Calculated properties

V3O7 (C2/c) by r2SCAN meta-GGA → enthalpy of formation -2.49 eV/atom
MnTa3Nb8V4S8 (P4mm) by r2SCAN+rVV10 → enthalpy of formation -0.74 eV/atom
SrMo2O6 (Fm-3m) by r2SCAN meta-GGA → enthalpy of formation -2.48 eV/atom
Sc2GaB2 (C2/m) by r2SCAN meta-GGA → enthalpy of formation -0.75 eV/atom